Calculated properties

compound	space group	system	method	remark	result
NbMo3Se7Te	P1, No. 1	Al_Mo defect (next to 5 Se and 1 Te), site fraction 1/6	r2SCAN+D3(BJ)	-	substitution energy E_sub 2.4 eV
SrFe2In3	Cmcm, No. 63	-	PBEsol+DMFT	not the ground state	largest long-lived d-shell local moment in the paramagnetic state 2.267 μB; largest unscreened (instantaneous) d-shell local moment 2.566 μB
ordered In0.5Ga0.5Sb	C222, No. 21	-	SOGGA	-	N(E) within ~0.4 eV of EF 0.437 states/eV per atom
V4N3	I4/mmm	(100) surface, 4.0 Å film	HSE06	-	theoretical energy gap 0.0 eV